CsSnO(BO$_{3}$) (#189) by r2SCAN meta-GGA -> formation energy per atom -2.06 eV atom⁻¹
BaCaPt (Pnma), compare: mixture by PBE against the same mixture -> ΔE$_{PBE}$ vs. competing-phase mixture 22 meV atom⁻¹
LaRhO$_{3}$ (#62) by Boltzmann equation in r2SCAN -> mean κ$_{lat}$ at T = 300 K obtained by solving the phonon Boltzmann equation with r2SCAN force constants 6.14 W/(m K), lattice thermal conductivity anisotropy ratio κ$_{max}$/κ$_{min}$ at 300 K (BTE, r2SCAN) 1.09, lattice thermal conductivity along the least conductive direction at 300 K (BTE, r2SCAN) 5.87 W/(m K); vs observed: thermal conductivity 1.5 W/(m K) (GdFeO3 type, polycrystal, 300 K)
Zn$_{5}$O$_{4}$Cl$_{2}$ (#115) by r2SCAN+rVV10 -> formation energy per atom -1.56 eV atom⁻¹
Mg$_{3}$In$_{2}$O$_{6}$ (#12) by HSE06 hybrid DFT -> V/N 11.3 Å³/atom
CdClF (#129) by r2SCAN meta-GGA -> V/N 17.2 Å³/atom
KSrCeSbO$_{6}$ (#146) by r2SCAN+rVV10 -> formation energy per atom -2.71 eV atom⁻¹
CsKCl$_{2}$F$_{2}$ (#123), no spin by r2SCAN meta-GGA -> formation energy per atom -1.98 eV atom⁻¹
Pb$_{2}$SnF$_{6}$ (#13) by r2SCAN meta-GGA -> net spin moment 0.00 μB/atom
ZrSiSe (P4/nmm) by r2SCAN+rVV10, for the best-conducting or the mean polarisation (remark: above a zero of ε1 at 1.50 eV that is too damped to count) -> lowest plasmon energy for the electric field along the most conductive direction or averaged over directions 19.77 eV
TaReC$_{2}$ (#187) by r2SCAN meta-GGA -> V/N 10.6 Å³/atom
PtPo$_{2}$ (#164) by r2SCAN+D4 -> net spin moment 0.00 μB/atom
Ho2O2(CN2) (P-3m1) by r2SCAN meta-GGA -> shear modulus 29 GPa, Young's modulus of elasticity 80 GPa
Na$_{3}$PaTe$_{4}$ (#217) by r2SCAN+rVV10 -> lowest optical phonon frequency 38 1/cm, highest Γ-point phonon frequency including LO–TO splitting 177 1/cm, in-phase vibration frequency of Na and its periodic replicas 121 1/cm
AlVO4 (I41/a) by HSE06 hybrid DFT -> calculated band-gap energy 4.33 eV
Na$_{2}$Au (#62) by r2SCAN meta-GGA -> width of the hyperbolic energy window 0.00 eV, C* value in CIELAB colour space 29, CIE L* 85, a* -4, CIE b* 29, plasma energy (minimum over polarisation directions) 3.80 eV
KBeB$_{3}$N$_{4}$ (#194), temperature: 300 by Boltzmann equation in PET-MAD, on a structure that the potential relaxed and DFT didn't -> fractional contribution of the wave-like channel to κ$_{ph}$ at T = 300 K from the BTE using a machine-learning potential (MLP) 1 %, four-phonon scattering rate normalized to the total rate for heat-carrying phonons at 300 K (BTE with MLP force constants) 12 %, phonon MFP at 50% of cumulative κ$_{L}$ at 300 K from the Boltzmann transport equation with an MLIP 17.4 nm
Li$_{4}$MoO$_{5}$ (#2) by r2SCAN, harmonic -> lowest Γ-point optical phonon frequency (r2SCAN, negative if imaginary) 82 1/cm, max. phonon frequency at q = 0 (r2SCAN, without NAC) 822 1/cm, lowest wavenumber of the cell-doubling phonons calculated with r2SCAN (negative if imaginary) 53 1/cm, r²SCAN minimum phonon frequency (negative if imaginary, otherwise set to 0) 0 1/cm, highest r2SCAN phonon frequency 860 1/cm, average phonon frequency (r2SCAN) 390 1/cm
LiMoN$_{2}$H$_{3}$ (#187) by vdW-DF3-opt2 -> formation energy per atom -0.49 eV atom⁻¹
BaThO3 (Imma) by r2SCAN meta-GGA -> electronic contribution to the dielectric constant 4.01
BiNi$_{3}$Se$_{6}$ (#148) by r2SCAN meta-GGA -> formation energy per atom -0.27 eV atom⁻¹
Mg$_{2}$Au$_{2}$Al (#107) by r2SCAN meta-GGA -> V/N 17.4 Å³/atom
RbCON (R-3c) by r2SCAN meta-GGA -> V/N 16.2 Å³/atom
anatase TiO$_{2}$ (#141) by GW (G0W0 from r2SCAN) -> calculated band-gap energy 3.73 eV; vs observed: band gap 3.2 eV (anatase)
TiSn$_{2}$O$_{4}$ (#135) by r2SCAN meta-GGA -> calculated Kane energy E$_{P}$ of the lowest direct interband transition 0.25 eV
Bi$_{4}$BrCl$_{3}$ (#8) by r2SCAN+D4 -> max ν$_{NQR}$(²⁰⁹Bi) 286.5 MHz
Ba2IrNbO6 (Fm-3m) by r2SCAN+rVV10 -> net spin moment 0.00 μB/atom
Cs$_{2}$As$_{2}$P (#69) by r2SCAN+rVV10 -> V/N 37.7 Å³/atom
CuGa$_{3}$P$_{2}$S$_{2}$ (#115) by r2SCAN+rVV10 -> D$_{calc}$ 4.30 g/cm3, E$_{hull}$ (compound itself excluded from the hull) 15 meV atom⁻¹, cohesive energy per atom 3.91 eV atom⁻¹
ilmenite CdTiO$_{3}$ (#148) by r2SCAN meta-GGA -> calculated Kane energy E$_{P}$ of the lowest direct interband transition 0.14 eV
CaGa$_{2}$I$_{4}$ (#65) by r2SCAN+rVV10 -> net spin moment 0.00 μB/atom
D023 MgAg$_{3}$ by phonons alone in PBEsol, at 300 K -> electron λ$_{mfp}$(300 K) 33.8 nm